## BaZnP$_{2}$O$_{7}$ in P$\bar{1}$
HSE06 results
theoretical min. direct gap: 6.45 eV